Calculated properties

According to r2SCAN meta-GGA, RbTe in Pbam (ε_[100] = +0.8%, uniaxial) has a CBM effective mass of 0.93 m_e.